{"formula": "Hf on W's site beside O on Se's site in free-standing monolayer 2H-WSe₂", "xc": "dielectric-dependent range-separated hybrid r²SCAN", "remark": "depends on the cell's size; a charge is only barely stable; such values missed their lab check", "trap level Et − Ev (+/0) [eV]": 0.14, "trap depth Ec − Et (+/0) [eV]": 2.44, "(+1/0) charge transition level relative to the vacuum level [eV]": -5.63}
{"formula": "silicon carbodiimide nitride", "sg": "Aea2, orthorhombic", "case": "gallium replacing carbon (GaC)", "xc": "hybrid DFT (HSE06)", "remark": "the host's gap may be too narrow; not checked against measurements", "trap level Et − Ev (0/-) [eV]": 1.62, "trap depth Ec − Et (0/-) [eV]": 4.16}
{"formula": "hexagonal lanthana", "case": "iridium replacing lanthanum (IrLa)", "xc": "DD-RSH-CAM", "remark": "spin-orbit coupling matters here, and is left out; less sure for a partly filled d or f shell; r2SCAN misplaces the host's 4f levels; the host's gap may be too wide", "trap level Et − Ev (3+/2+) [eV]": 1.96, "trap depth Ec − Et (3+/2+) [eV]": 4.27, "trap level Et − Ev (0/-) [eV]": 3.40, "trap depth Ec − Et (0/-) [eV]": 2.83, "trap level Et − Ev (-/2-) [eV]": 3.88, "trap depth Ec − Et (-/2-) [eV]": 2.35}
{"formula": "zincblende zinc sulphide", "sg": "F-43m, cubic", "case": "germanium replacing sulfur (GeS)", "xc": "DD-RSH-CAM", "trap level Et − Ev (+/0) [eV]": 1.79, "trap depth Ec − Et (+/0) [eV]": 2.31, "trap level Et − Ev (0/-) [eV]": 2.51, "trap depth Ec − Et (0/-) [eV]": 1.59, "trap level Et − Ev (-/2-) [eV]": 3.24, "trap depth Ec − Et (-/2-) [eV]": 0.85}